According to optB88-vdW//rev-vdW-DF2, the reaction Ru(hfac)2(CO)2* → Ru(hfac)2(CO)* + CO* on Ru(0001) precovered with 5.0 H per nm² (1.59 nm² cell, hfac: hexafluoroacetylacetonate) (remark: the same calculation in rev-vdW-DF2 missed its lab check on clean surfaces' barriers; the search may have missed a lower arrangement of the layer; any barrier to entering the layer is left out) has a transition-state energy relative to the gas-phase reactant of -2.96 eV.
At the rev-vdW-DF2 level, the elementary step Ir(acac)3* → Ir(CH3C(O)CC(CH3)O)(acac)2* + H* on Ir(211) with 5.5 CO nm⁻² preadsorbed (1.82 nm² cell, acac: acetylacetonate) (remark: this method missed its lab check on clean surfaces' barriers; any barrier to entering the layer is left out) shows a transition-state energy relative to the gas-phase reactant of -1.57 eV.
At the rev-vdW-DF2 level, the elementary step CH3CH2I* → CH2CH2I* + H* on Cl-covered Rh(111) with 6.0 preadsorbed Cl atoms per nm² (surface cell area 1.01 nm²) (remark: this method missed its lab check on clean surfaces' barriers; any barrier to entering the layer is left out) shows a transition-state energy relative to the gas-phase reactant of 0.13 eV.
At the RPBE//rev-vdW-DF2 level, F loss from WOF4* to give WOF3* and F* on the Si-terminated (112) facet of tetragonal-phase WSi2 already carrying 12.1 O adatoms per nm² (surface cell area 1.24 nm²) (remark: the barrier may be too high, as the path starts above the reactants' lowest state; the surface itself rearranges; the layer rearranges into a higher form than its reference, and a lower one may exist; may include a further rebuilding of the surface; DFT didn't follow the whole path; an earlier saddle may be higher) shows a transition-state energy relative to the gas-phase reactant of 1.52 eV.
At the optB88-vdW//rev-vdW-DF2 level, the reaction CH3CH2I* → CH2CH2I* + H* on Mo(110) precovered with 10.7 F per nm² (1.12 nm² cell) (remark: the same calculation in rev-vdW-DF2 missed its lab check on clean surfaces' barriers; the layer has a lower arrangement that the search missed; the barrier may be too high, as the path starts above the reactants' lowest state; the layer rearranges into a higher form than its reference, and a lower one may exist; any barrier to entering the layer is left out) shows a transition-state energy relative to the gas-phase reactant of -0.02 eV.